DFT results

* MgO (space group Fm-3m), magnesium-site vacancy (VMg), charge +2, spin 2, about D4h symmetry, nucleus: Mg with 6 O at 2.07 to 2.14 Å, 2.14 Å from the atom with the most spin, mean of 8 alike: HSE06 hybrid DFT (remark: HSE06, which gave the structure, may spread the hole too far; the isotropic part lacks core polarization) ²⁵Mg isotropic hyperfine coupling constant 0.71 MHz, anisotropic ²⁵Mg hyperfine coupling constant b (A∥ = a + 2b) -0.06 MHz